DFT results

- FeTa2MoO8 (space group Imm2): r2SCAN+U maximum atomic magnetic moment μ_max 3.40 μ_B, magnetization 0.00 T, energy change from FM to the most stable non-FM ordering -19 meV per magnetic atom
- CoFeO2(OH)2 (space group Pm): r2SCAN+rVV10 maximum atomic magnetic moment μ_max 3.80 μ_B, magnetization 0.00 T, energy change from FM to the most stable non-FM ordering -50 meV per magnetic atom